Calculated properties

Calculations on substitutional As on the Si site neighboring a Si vacancy in zincblende GeSi (an ordered alloy) with HSE (remark: As_Si–v_Si(-1) can rearrange into a lower defect; As_Si–v_Si(-2) can rearrange into a lower defect) yield a double acceptor level (-/2-) above Ev of 0.75 eV and a double acceptor level (-/2-) below Ec of 0.35 eV. Calculations on antisite Si on the S sublattice in olivine-type Ca2S4Si (site 8d at 0.17 0.54 0.27) with HSE (remark: further charges may be stable) yield a transition level (4+/2+) above Ev of 0.89 eV, a transition level (4+/2+) below Ec of 3.36 eV, a double donor level (2+/+) above Ev of 1.47 eV, a double donor level (2+/+) below Ec of 2.78 eV, a donor level (+/0) above Ev of 1.91 eV and a donor level (+/0) below Ec of 2.34 eV. Calculations on Tl on Pb's site in CsPbAsO4 in P21/m with HSE yield a transition level (+/-) above Ev of 1.72 eV and a transition level (+/-) below Ec of 3.01 eV. Calculations on substitutional W on the Nb site in Cu3NbS2Se2 in Cmm2 with HSE (remark: further charges may be stable) yield a donor level (+/0) above Ev of 1.50 eV and a donor level (+/0) below Ec of 0.82 eV. With r2SCAN+rVV10 with HSE06 band edges, we obtain for a native As interstitial in AsCa3Cl3 in Pm-3m a transition level (+/-) above Ev of 0.51 eV, a transition level (+/-) below Ec of 2.22 eV, a double acceptor level (-/2-) above Ev of 1.88 eV, a double acceptor level (-/2-) below Ec of 0.85 eV, a triple acceptor level (2-/3-) above Ev of 2.15 eV and a triple acceptor level (2-/3-) below Ec of 0.57 eV. With HSE, we obtain for As on In's site in In8As7P in F-43m (site 16e at 0.13 0.13 0.13) (remark: further charges may be stable) a double donor level (2+/+) above Ev of 0.39 eV and a double donor level (2+/+) below Ec of 0.14 eV. With r2SCAN with HSE06 band edges, we obtain for a native As interstitial in AsB2P in P-4m2 a donor level (+/0) above Ev of 0.25 eV, a donor level (+/0) below Ec of 1.55 eV, an acceptor level (0/-) above Ev of 1.04 eV and an acceptor level (0/-) below Ec of 0.76 eV. With HSE, we obtain for Cl on O's site in LaB3O6 in C2/c (site 8f at 0.2 0.42 0.5) a transition level (+/-) above Ev of 4.92 eV and a transition level (+/-) below Ec of 2.48 eV. With HSE, we obtain for N on O's site in NaW2O5(AsO4) in P212121 (site 4a at 0.1 0.75 0.2) (remark: further charges may be stable) a transition level (3+/-) above Ev of 1.80 eV and a transition level (3+/-) below Ec of 1.42 eV. Calculations on substitutional B on the Be site in wurtzite BeO with HSE (remark: B_Be(-4) can rearrange into a lower defect; B_Be(-4) may not be converged) yield a transition level (3-/4-) above Ev of 8.71 eV and a transition level (3-/4-) below Ec of 0.87 eV. Calculations on substitutional N on the O site in CaO6Sc2Ti in R3 (site 9b at 0.02 0.33 0.12) with HSE yield a triple donor level (3+/2+) above Ev of 1.94 eV and a triple donor level (3+/2+) below Ec of 3.27 eV. With HSE, we obtain for a Si vacancy in Ca2O10Si2TiZr in P-1 (remark: further charges may be stable) a transition level (4+/3+) above Ev of 0.53 eV, a transition level (4+/3+) below Ec of 4.48 eV, a triple donor level (3+/2+) above Ev of 1.84 eV, a triple donor level (3+/2+) below Ec of 3.18 eV, a transition level (2+/0) above Ev of 2.02 eV and a transition level (2+/0) below Ec of 3.00 eV.